Computed values

| Crystal | Space group | System | Functional | Result | experimental value |
|---|---|---|---|---|---|
| GaYI | P-3m1, trigonal | - | r2SCAN+D4 | density 5.46 g/cm³; energy above competing phases -65 meV/atom; states at Fermi level 0.20 per eV per atom | - |
| Cu2MoSe4 | I-42m | - | DFT-r2SCAN | density 5.23 g/cm³; cohesive energy 3.79 eV/atom | - |
| Ca2PI | R-3m, rhombohedral | - | DFT-r2SCAN | density 3.32 g/cm³; energy above competing phases -61 meV/atom; cohesive energy 3.84 eV/atom | - |
| rhombohedral divanadium trioxide | - | - | r2SCAN+U | density 4.90 g/cm³ | density = 5.0216 g/cm³ (karelianite, X-ray density) |
| YPt2Al | P63/mmc | - | DFT-r2SCAN | density 11.27 g/cm³; cohesive energy 6.03 eV/atom; states at Fermi level 0.49 per eV per atom | - |
| RbVTe2 | P-3m1 | - | DFT-PBE | density 5.15 g/cm³; energy above competing phases 37 meV/atom; cohesive energy 3.30 eV/atom; states at Fermi level 1.17 per eV per atom | - |
| ScIrIn | Pnma | no spin | DFT-r2SCAN | density 10.06 g/cm³; cohesive energy 5.24 eV/atom; states at Fermi level 0.506 per eV per atom | - |
| Li2Si2O5 | Ccc2 | - | DFT-r2SCAN | density 2.45 g/cm³; energy above competing phases -2 meV/atom; cohesive energy 5.80 eV/atom | density = 2.454 g/cm³ (orthorhombic) |